First-principles data

Task: estimate the r2SCAN meta-GGA result for LiSeH (Ama2).
Answer: minimum H–Se interatomic distance 1.47 Å and minimum Li–Se interatomic distance 2.62 Å

Q: What does r2SCAN meta-GGA give for Nb₄VIr₅ (P4/mmm)?
A: The minimum V–Ir interatomic distance is 2.61 Å and the minimum Nb–Ir interatomic distance is 2.79 Å.

Q: What does r2SCAN meta-GGA give for Sr₄Zn₂GaSi₅ (P-6m2)?
A: The minimum Ga–Si interatomic distance is 2.42 Å, the closest Si–Si contact distance is 2.42 Å, the minimum Zn–Si interatomic distance is 2.42 Å, the minimum Sr–Si interatomic distance is 3.31 Å and the minimum Sr–Zn interatomic distance is 3.32 Å.

Q: What does r2SCAN meta-GGA give for LaCuAu₃ (Cmcm)?
A: The minimum Cu–Au interatomic distance is 2.48 Å and the minimum La–Au interatomic distance is 3.16 Å.

Task: estimate the r2SCAN meta-GGA result for Rh₂CuAl₈ (C2/m).
Answer: closest Al–Al contact distance 2.48 Å, minimum Cu–Al interatomic distance 2.50 Å and minimum Rh–Al interatomic distance 2.51 Å

Task: estimate the r2SCAN meta-GGA result for Sc₂Rh₃Si (P6₃/mmc).
Answer: minimum Rh–Si interatomic distance 2.45 Å and minimum Sc–Rh interatomic distance 2.78 Å

Task: estimate the r2SCAN+U result for Cu3TiBr2F6 (C2/m).
Answer: minimum Ti–F interatomic distance 1.84 Å, minimum Cu–F interatomic distance 1.94 Å and minimum Cu–Br interatomic distance 2.28 Å

Task: estimate the r2SCAN+rVV10 result for K₂BaSrCl₆ (P2₁/c).
Answer: minimum Sr–Cl interatomic distance 2.85 Å, minimum Ba–Cl interatomic distance 3.02 Å and minimum K–Cl interatomic distance 3.11 Å

Task: estimate the r2SCAN meta-GGA result for Na₄HoNp₃N₈ (C2/m).
Answer: minimum Np–N interatomic distance 2.10 Å, minimum Ho–N interatomic distance 2.34 Å and minimum Na–N interatomic distance 2.53 Å

Task: estimate the r2SCAN meta-GGA result for Hf₆Fe₅Cu (Immm).
Answer: minimum Hf–Fe interatomic distance 2.70 Å and minimum Hf–Cu interatomic distance 2.75 Å

Q: What does r2SCAN+U+rVV10 give for TlMoOI₄ (C2)?
A: The minimum Mo–O interatomic distance is 1.72 Å, the minimum Mo–I interatomic distance is 2.74 Å and the minimum Tl–I interatomic distance is 3.50 Å.

Task: estimate the r2SCAN+rVV10 result for C₁₄H₁₅NO₄ (P-1).
Answer: minimum H–O interatomic distance 0.98 Å, minimum C–H interatomic distance 1.08 Å, minimum C–O interatomic distance 1.22 Å, closest C–C contact distance 1.37 Å and minimum C–N interatomic distance 1.39 Å